DFT results

* Ta4P4TeSe3 (space group #5): vdW-DF-C09 (remark: doubtful: it includes the strain energy of another functional's geometry) ΔH_mix relative to TaPSe (Immm) and TaPTe (Immm) 18.07 meV atom⁻¹